Q: What does ωB97M-V/SMD//B3LYP-D4 give for the first activated complex formed as HF splits the scandium–nitrogen bond of ScF2(H2O)-NHSc(OH)2(H2O) (a cluster mimicking ScN) in aqueous solution (3 further explicit waters, etchant at 1 mol/L, a path on which the metal first binds the new group; at this point: Sc-F forms)?
A: The Sc-N Wiberg bond order (bond to the leaving group) is 0.44, the intrinsic atomic orbital partial charge on the central scandium atom is 1.47 e, the leaving N atom charge (IAO) is -1.02 e and the Sc-F WBO (bond being formed) is 0.10.

Q: What does ωB97M-V/SMD//B3LYP-D4 give for INT2 for Sc–N bond cleavage in Sc(OH)F(H2O)-NHSc(OH)2(H2O) (ScN cluster model) by aqueous HF2⁻ (3 further explicit waters, etchant at 1 mol/L, a path on which the metal first binds the new group; at this point: with the bond whole and a new group other than water on the metal)?
A: The Sc-N Wiberg bond order (bond to the leaving group) is 0.38, the intrinsic atomic orbital partial charge on the central scandium atom is 1.41 e and the leaving N atom charge (IAO) is -1.04 e.